Calculated properties

compound & symmetry & system & method & remark & result \\
\hline
PtAl2 & Fm-3m & I hopping between interstitial positions, resting state I_Pt plus kicked-out Pt, rate-limiting saddle of three-dimensional migration, CN = 4 Pt + 4 Al, off-lattice host Al & r2SCAN meta-GGA & - & Bader charge on I -0.17 e; QTAIM atomic basin volume of I 27.5 Å^3 \\
ferroelectric Pca2_1 ZrO2(111) film sandwiched between Ru(0001) electrodes under short-circuit conditions & - & 6 cation planes thick, hcp Ru strained to fit the film, abrupt single-domain model, polarization counted from cubic fluorite, with 1/2 O added and 1/2 H added for each outermost cation at its top interface, at the top electrode & r²SCAN+rVV10 & this method missed its lab check; includes any change in the interface's bonding & Φn(P away from electrode) − Φn(P toward electrode) -0.33 eV; effective screening length -0.041 angstrom \\
aqueous cleavage of the Si-O bond of Si(OH)3-OSO2OH (a cluster model of SiO2 in sulfuric acid) by water (helped by NH3) & - & 1 M etchant, 3 more waters treated explicitly, associative channel & r²SCAN-D4/SMD//B3LYP-D4 & this method missed its lab check & ΔG‡(25 °C, largest rise from reactants or any earlier minimum) 32.7 kJ mol⁻¹; common logarithm of the transition-state theory (TST) rate per bond per second in 1 molar etchant at 25 °C 7.1 \\
a-In-Zn-O (cation ratio In:Zn = 1:2) & - & O atom (neighbours Zn at 1.83 Å (which has 3 O), Zn at 2.07 Å (4 O), Zn at 2.08 Å (4 O), Zn at 2.09 Å (4 O); 2.38 Å from the defect) at an O vacancy (charge +2; the missing O was bonded to 1 In and 3 Zn; nearest metals Zn at 2.1 Å, Zn at 2.3 Å, In at 2.6 Å, Zn at 2.9 Å and Zn at 2.9 Å) & r²SCAN with a full core hole & such values missed their lab check; a learned potential made the glass & shift in the O K-edge absorption threshold with respect to the same atom without the defect -0.60 eV; O K-edge XAS centroid shift vs. the same atom in the defect-free structure -0.52 eV \\
zinc-blende InP & F-43m & substitutional F impurity at the P site, neutral charge state, relaxed off-site F, interstitial-vacancy-like configuration & PBEsol (partly with r²SCAN force constants) + T-matrix & not checked against measurements; rough, as an atom is too loosely held to be harmonic & lowest frequency of resonant phonon scattering, identified from phase shifts, sharp or broad 1.2 THz \\
C & Fd-3m & Mo at a substitutional site, minimum-energy configuration at every charge state & r2SCAN meta-GGA & - & P_min (q = +1, EF at VBM), lowest principal value of the elastic dipole tensor Pij (P > 0 for expansion) 35.7 eV; second-largest principal value of the elastic dipole tensor Pij at q = +1 with the Fermi level at the valence band edge (positive sign for expansion) 35.7 eV; maximum principal elastic dipole, charge +1, EF − E_VBM = 0 (positive for expansion) 50.2 eV \\
aqueous cleavage of the Si-O bond of the silicon oxynitride cluster model Si(NH2)(OH)2-OSiH3 by two HF & - & 3 extra explicit H2O, [preassociated etchant] = 1 M, associative mechanism & ωB97M-V/C-PCM//B3LYP-D4 & this method missed its lab check; probably overstates the barrier, as another protonated group would leave first & ΔG‡(25 °C, largest rise from reactants or any earlier minimum) 48.0 kJ mol⁻¹; log10 of the Eyring rate constant per bond (s⁻¹) at 25 °C and 1 M preassociated etchant 4.4 \\
first reaction intermediate for F⁻(aq) cleaving the Si-Si bond of SiH(SiH3)2-SiH3 (a silicon cluster model) & - & 2 further explicit waters, etchant at 1 mol/L, associative path; at this point: adduct & B3LYP-D4/C-PCM & - & length of the Si–Si bond to the leaving group 2.341 angstrom; new Si–F bond length 1.886 angstrom; ∠(new ligand–central atom–leaving group) 92 degrees \\
Ge(100)-(2×1), with one H on each dimer atom & - & recoil ejection of GeH from the surface, kick along the outward normal to the group GeH as a whole, which has 3 Ge-Ge bonds to the surface and whose Ge lies 1.45 Å below the highest atom, 1.28 nm² cell at 0 K, one trajectory after a recoil of 8.04 eV & r²SCAN molecular dynamics & - & attractive force drawing GeH back to the surface after 121.57 fs 0.87 eV/Å; attractive force drawing GeH back to the surface after 149.39 fs 0.55 eV/Å; attractive force drawing GeH back to the surface after 181.88 fs 0.28 eV/Å \\
reduced-density amorphous InGaZnO4 (ρ = 5.24 g cm⁻³) & - & Zn atom (neighbours O at 1.90, 1.97 and 1.98 Å; H at 1.72 Å; nearest metal Ga at 3.01 Å; 1.72 Å from the defect) at an O vacancy holding two H (charge 0; as two H on metals; the missing O was bonded to 1 In, 1 Ga and 1 Zn; nearest metals Ga at 1.7 Å, Zn at 2.0 Å, In at 2.6 Å, Zn at 3.0 Å and In at 3.6 Å) & r²SCAN ΔSCF & not checked against measurements; a learned potential made the glass; includes a lasting rearrangement of the glass & Zn 2p XPS binding energy shift vs. the mean over Zn atoms in the defect-free film -0.08 eV \\
H-covered AlN(0001) & - & reaction N2H4(g) + H* → N2H3* + H2(g) (exchange with a surface group; the molecule's H atom bonds to the surface group's H atom, and the rest of the molecule stays on the surface) at a surface Al atom, one top atom in four left bare, the rest capped with H, 1.00 nm² cell & r²SCAN+rVV10 & not checked against measurements; includes a rearrangement of the surface & binding energy of the reactant to the surface (negative if bound) -3.57 eV \\
hydroxylated rutile SnO2(110) with 4.7 on-top OH and 4.7 bridging OH per square nanometre & - & reaction O-H* + SnMe(NMe2)3 → O-Sn(NMe2)3* + CH4 (first ligand exchange), 1.29 nm² surface cell & HSE06-D3(BJ)//r²SCAN+rVV10 & not checked against measurements; charge probably enters the slab's conduction band, so it's sensitive to the k-mesh and method; sensitive to the slab's thickness & E_ads of the unreacted molecule (negative = bound) -1.05 eV; energy of reaction from isolated reactants to isolated products, at the best site identified -1.40 eV \\
Mo(110)/wz-Al0.67Sc0.33N(0001)/Mo(110) heterostructure under short-circuit conditions & - & 8 cation planes thick, ordered alloy with zigzag chains of the rarer cation, bcc Mo strained to fit the film, single domain, with 1/3 F added for each outermost cation at its top interface, polarized toward the top interface, at the interface that the polarization points toward & r²SCAN+rVV10 & not checked against measurements & 2D density of F(film)···Mo(electrode) close contacts 7.2 per nm²; min. contact length (film F to electrode Mo) 2.13 angstrom; mean contact distance between the film's fluorine and the electrode's molybdenum atoms 2.22 angstrom; 2D density of Sc(film)···Mo(electrode) close contacts 12.1 per nm²; min. contact length (film Sc to electrode Mo) 2.85 angstrom; mean contact distance between the film's scandium and the electrode's molybdenum atoms 3.54 angstrom \\
(Mg, Ta) co-doped monoclinic HfO2 (P21/c) with 3.12% Mg and 6.25% Ta on the cation sites & - & cell and ions relaxed to zero stress, single Hf29Ta2MgO64 SQS cell & r2SCAN meta-GGA & not checked against measurements & calculated E_gap (counting any defect levels) 4.07 eV \\
shorted capacitor of polar (Pca21) ZrO2 (001) on Ti-ended TiN(111) and under Mo(110) & - & 8 cation planes thick, rock-salt TiN and bcc Mo strained to fit the film, abrupt single-domain model, polarization counted from cubic fluorite, polarized away from the top interface, at the interface that the polarization points away from & r²SCAN+rVV10 & not checked against measurements & distance between the film's outermost cation plane and the first electrode plane 2.75 angstrom; buckling of the interfacial electrode plane 0.30 angstrom; total Bader charge in the interface-side half of the electrode slab 2.81 e/nm²; average atoms-in-molecules (AIM) charge q(O) of the film's outermost oxygen -1.25 e; largest outward offset of the film's O from its terminal cation layer 1.46 angstrom \\
[Ga(C6H12NO4)(H2O)2]²⁺ dissolved in water & - & octahedral, singlet, ligand bound by 2 alcohol OH, 1 amine N and 1 carboxyl O, protonated at coordinated alcohol O ×2; ligand, in any protonation state: bicinate & B3LYP-D4/C-PCM with no outer waters & - & Ga–O coordination distance for the bound carboxyl group 1.927 angstrom; Ga–ligand alcohol OH bond length 2.041 angstrom; gallium–amine nitrogen bond length 2.080 angstrom; min. Ga–water bond length 1.977 angstrom; longest Ga–O(H2O) bond 2.021 angstrom \\
ZrO2(-111) (monoclinic, hydroxylated, 4.5 bridging OH/nm²) & - & band of the Hf-O stretch of OH bonded to Hf and Zr (mixed with the bend of OH bonded to Hf and Zr; Hf-O stretch of O bonded to Hf and two Zr; one mode per cell) at the reacting site after the step O-H* + HfCl4 → O-HfCl3* + HCl, cell area 1.3 nm² & DFT (PBEsol) & the product may have lower forms & ⟨d⟩ of the stretching bonds 2.060 angstrom \\
O vacancy with 2 N in place of 2 O beside it near the interface of Al2O3 on Si(001) & - & located 0.2 Å into the amorphous Al2O3 film from interface 1, the upper (001) silicon surface & HSE06 hybrid DFT & one site in one model; a metastable level; includes a wider rearrangement of the stack; its rebonding leaves an atom further out short of a bond; this method missed its lab check & ε(-1/-2) − E_VBM, Si 0.07 eV \\
antipolar orthorhombic (Pbca) HfO2 with Al on 6.25% of the cation sites and Nb on 6.25% of the cation sites & - & clamped to the polar phase's (001) plane at -2% biaxial strain, in its own lowest orientation, one quasi-random Hf28Al2Nb2O64 cell & r²SCAN+rVV10 & - & mean atomic charge of Al from Bader analysis 2.60 e; mean atomic charge of Hf from Bader analysis 2.73 e; mean atomic charge of Nb from Bader analysis 2.88 e; mean atomic charge of O from Bader analysis -1.36 e \\
amorphous 3:2:1 indium-gallium-zinc oxide & - & O atom (bonded to 2 Ga and 1 Zn; 3.69 Å from the defect) at an O vacancy holding one H (charge -1; as H on metal; the missing O was bonded to 1 In, 1 Ga and 2 Zn; nearest metals Ga at 1.8 Å, Zn at 2.1 Å, In at 2.4 Å, Zn at 2.7 Å and Ga at 3.2 Å) & r2SCAN meta-GGA & not checked against measurements; a learned potential made the glass; it may ionize in a larger cell; metals trap two of the electrons, and in HSE06 such forms are almost never as stable as charge +1; without the cell's charged background, about 0.2 eV higher per unit of positive charge; with the core hole its sign may differ & ΔEB(O 1s, initial state) with respect to the pristine-film O average 0.16 eV; change in the atom's initial-state O 1s binding energy on introducing the defect 0.10 eV \\
the gas-phase dissociative electron attachment e⁻ + InMe2(NEtMe) → InMe(NEtMe) + CH3⁻ & - & - & CCSD(T)//ωB97X-D3(BJ) & not checked against measurements & reaction threshold energy from thermochemistry at 0 K 2.68 eV \\
HfN & Fm-3m & bound P–vacancy pair, with the vacancy on the N site,, relative to the defect-free crystal, P adjacent to 6 Hf, PH3 as P source and H2 as by-product, pure N as reservoir for the removed N & r2SCAN meta-GGA & not checked against measurements & dissolution energy neglecting zero-point vibrations 3.71 eV; E_sol (with ZPE) 3.56 eV \\
zinc-blende CdTe & F-43m & defect pair of a substitutional In impurity at the Cd site and an interstitial H atom, C3v-symmetric defect, net charge 0 & PBEsol at r²SCAN's lattice & - & H-In bond distance at the defect in the 64-site cell with one k-point 1.788 angstrom \\
a-In-Zn-O (cation ratio In:Zn = 5:1) & - & In atom (bonded to 6 O; 2.93 Å from the defect) at interstitial H (charge -1; as a hydroxyl; nearest metals In at 2.4 Å, Zn at 2.5 Å, In at 2.7 Å, In at 2.9 Å and In at 2.9 Å) & r2SCAN meta-GGA & not checked against measurements; a learned potential made the glass; it may ionize in a larger cell; metals trap two of the electrons, and in HSE06 such forms are almost never as stable as charge +1; without the cell's charged background, about 0.2 eV higher per unit of positive charge; with the core hole its sign may differ & ΔEB(In 1s, initial state) with respect to the pristine-film In average -0.03 eV; change in the atom's initial-state In 1s binding energy on introducing the defect 0.11 eV \\